Simulation summary

We ran PBEsol ΔSCF on r2SCAN+rVV10 geometries on a surface N atom (bonded to 2 H and Si, and to Hf of the adsorbate; donating an H bond to N; 0.1 Å above the adsorbate-free surface's top heavy atom) beside intact adsorbed Hf(OiPr)4 on β-Si₃N₄(0001) termination carrying 6.0 NH₂ + 6.0 NH per nm² (coverage 0.67 per nm²) (remark: its lab check passed, but had no case like this) and found that its N 1s XPS binding energy referred to the vacuum level of the surface before adsorption and calibrated to a single measured peak is 402.43 eV and its E_B(N 1s) − E_B(substrate N 1s) is 1.88 eV.
When an N atom (in C10H29N4Ta; bonded to C and Ta) of reacted Ta(NtBu)(NMe2)3 (turned into C10H29N4Ta (with H2 from the slab, on O)) on low-cristobalite SiO₂ (101) facet terminated by single silanols at 4.9/nm² (coverage 0.61 per nm²) is calculated with r2SCAN ΔSCF on r2SCAN+rVV10 geometries (remark: its lab check passed, but had no case like this; other products may be lower), the N 1s XPS binding energy referred to the vacuum level of the surface before adsorption and calibrated to a single measured peak is 402.83 eV.